Simulation summary

[r²SCAN+rVV10] Cs2Cu4O3 (space group C2/m): calculated density = 4.65 g/cm3, decomposition energy ΔE_d (compound minus competing phases) = 65 meV/atom, cohesive energy of the solid = 3.81 eV/atom
[r2SCAN] Ra4Sr2Al9 (space group R-3m): calculated density = 4.87 g/cm3, decomposition energy ΔE_d (compound minus competing phases) = 34 meV/atom, cohesive energy of the solid = 2.98 eV/atom, density of states at the Fermi level = 0.48 per eV per atom